Calculated properties

Task: estimate the PBEsol on HSE06 geometries result for C on O's site next to Ge on Zr's site in monoclinic ZrO2 (P21/c) (charge +1, spin 1/2, on the O site with 4 Zr at a mean 2.21 Å, about C1 symmetry, nucleus: O with 3 Zr at 2.01 to 2.16 Å, 3.11 Å from the atom with the most spin) (remark: this charge is never the stable one; the sign means little, as η is near 1).
Answer: quadrupole coupling eQVzz/h of ¹⁷O 0.23 MHz

Q: What does DD-PBE0 on HSE06 geometries give for the O_i-Ti_Hf complex in monoclinic HfO2 (charge +1, spin 1/2, about C1 symmetry, nucleus: O with 2 Hf at 2.05 to 2.07 Å and 1 Ti at 2.08 Å, 3.19 Å from the atom with the most spin) (remark: the sign means little, as η is near 1)?
A: The quadrupole coupling eQVzz/h of ¹⁷O is 1.88 MHz.